At the r2SCAN+D4 level, BiSbSTe2 (space group R3m) (+2% biaxial strain in the (0001) plane, other dimensions held) shows an orientationally averaged effective hole mass (harmonic average) of 0.668 m_e, an E_strain of 7.345 meV/atom and a direction-averaged in-plane stress σip (positive for tension) of 1.875 GPa.
According to LDA, GaInO3 (space group R32) (remark: doubtful) has an orientationally averaged effective hole mass (harmonic average) of 2.462 m_e.
At the LDA level, K2TaNbO6 (space group R-3m) (remark: doubtful) shows an orientationally averaged effective hole mass (harmonic average) of 1.417 m_e.
At the r2SCAN level, AlInGa2O6 (space group R3) (remark: doubtful) shows an orientationally averaged effective hole mass (harmonic average) of 1.540 m_e.
At the rVV10 level, ScIn2GaO6 (space group P-6m2) (remark: doubtful) shows an orientationally averaged effective hole mass (harmonic average) of 1.737 m_e.
According to PBEsol, ScBN2 (space group R3m) has an orientationally averaged effective hole mass (harmonic average) of 2.596 m_e.
At the LDA level, In2Mg3GeO8 (space group Cm) (lattice fixed to that of Cd3In2GeO8) (remark: doubtful) shows an orientationally averaged effective hole mass (harmonic average) of 7.212 m_e.
At the BLYP+D3 level, Be3CdSe2Te2 (space group Pm) shows an orientationally averaged effective hole mass (harmonic average) of 0.316 m_e.
According to LDA, ScGe2SbSe5 (space group P3m1) has an orientationally averaged effective hole mass (harmonic average) of 0.937 m_e.
At the LDA level, NbNaSeS (space group P-6m2) (remark: doubtful) shows an orientationally averaged effective hole mass (harmonic average) of 0.658 m_e.
As measured, TiO2 (anatase, I41/amd) at ambient pressure has a hole mass of 0.8 m_e (298 K). At the PBEsol level, baddeleyite-type TiO2 (space group P2_1/c) (at 8 GPa) (remark: doubtful) shows an orientationally averaged effective hole mass (harmonic average) of 1.427 m_e.
At the LDA level, ZnCdS2 (space group P3m1) (+2% isotropic strain within the (0001) plane) shows an orientationally averaged effective hole mass (harmonic average) of 0.336 m_e.
According to PBEsol, Li2SbNbO6 (space group R-3) (under uniaxial strain of +2% in the [11-20] direction) (remark: doubtful) has an orientationally averaged effective hole mass (harmonic average) of 2.123 m_e.
According to PBEsol, GaYN2 (space group R-3m) has an orientationally averaged effective hole mass (harmonic average) of 0.668 m_e, a Hill shear modulus of 46.29 GPa, an aggregate Young's modulus Y (VRH) of 128.3 GPa, an elastic constant C11 of 320.3 GPa and an elastic constant C12 of 146.4 GPa.
According to LDA, GaAl2N3 (space group C222) (at 7.5 GPa) has an orientationally averaged effective hole mass (harmonic average) of 0.631 m_e.
At the revPBE+D3(BJ) level, Ge3Si3N8 (space group R3) (remark: doubtful) shows an orientationally averaged effective hole mass (harmonic average) of 1.514 m_e.
At the PBEsol level, SnSi4Ge5 (space group I-4) (under uniaxial strain of +2% in the [100] direction) shows an orientationally averaged effective hole mass (harmonic average) of 0.111 m_e, an E_strain of 2.936 meV/atom and a stress along the uniaxial loading direction (positive for tension) of 2.130 GPa.
At the PBE level, a sheet of SnSe2 shows an orientationally averaged effective hole mass (harmonic average) of 0.365 m_e.
At the PW91 level, HfSiO4 (space group C2) (at 4 GPa) (remark: doubtful) shows an orientationally averaged effective hole mass (harmonic average) of 3.047 m_e.
At the r2SCAN level, In4TeSeS2 (space group Fmm2) (remark: doubtful: the gap is so narrow that the bands may be inverted) shows an orientationally averaged effective hole mass (harmonic average) of 0.415 m_e.
According to PBE, PbSnCaCl6 (space group P312) (-1.2% isotropic strain within the (0001) plane) has an orientationally averaged effective hole mass (harmonic average) of 0.896 m_e.
According to GLLB-SC, Al2GaInP4 (space group Pm) (under uniaxial strain of +1.5% in the [010] direction) has an orientationally averaged effective hole mass (harmonic average) of 0.421 m_e.
According to rev-vdW-DF2, Mo4SeTe7 (space group P3m1) (+1% strain along [1-100], no Poisson relaxation) has an orientationally averaged effective hole mass (harmonic average) of 1.376 m_e, an E_strain of 0.881 meV/atom and a stress along the uniaxial loading direction (positive for tension) of 1.233 GPa.
At the GLLB-SC level, SnGeSi14 (space group P-42m) shows an orientationally averaged effective hole mass (harmonic average) of 0.224 m_e.
According to mBJ, TiZrPb2O6 (space group Fm-3m) has an orientationally averaged effective hole mass (harmonic average) of 0.565 m_e.
According to PBEsol, LuInGa2O6 (space group R3) (+1.6% biaxial strain in the (0001) plane, other dimensions held) (remark: doubtful) has an orientationally averaged effective hole mass (harmonic average) of 2.671 m_e.
At the PW91 level, pyrargyrite (Ag3SbS3) (at 2 GPa) shows an orientationally averaged effective hole mass (harmonic average) of 0.459 m_e.
According to PBE, TiSc2PbO6 (space group R32) has an orientationally averaged effective hole mass (harmonic average) of 5.480 m_e.
At the PBE level, Al3P2As (space group I-4m2) shows an orientationally averaged effective hole mass (harmonic average) of 0.307 m_e, a Hill shear modulus of 44.54 GPa, an aggregate Young's modulus Y (VRH) of 112.1 GPa, an elastic constant C11 of 145.5 GPa and an elastic constant C12 of 30.10 GPa.
According to PBEsol, In5YN6 (space group P-3m1) (remark: doubtful) has an orientationally averaged effective hole mass (harmonic average) of 0.432 m_e.
According to PBE, V3GeTe5Se (space group Fmm2) (+4.5% shear strain between [010] and [001]) has an orientationally averaged effective hole mass (harmonic average) of 2.268 m_e, an E_strain of 9.884 meV/atom and a stress in shear of 3.350 GPa.
At the r2SCAN level, MgGeZn2O4 (space group P3m1) shows an orientationally averaged effective hole mass (harmonic average) of 2.668 m_e.